ordered Ga0.5Al0.5 (R-3m) | PBE+D3 (remark: doubtful: it includes the strain energy of another functional's geometry) | ΔEf: 0.03 eV per atom
Mo4S6TeSe, isolated sheet | DFT (PBEsol) | ΔEf: -0.84 eV per atom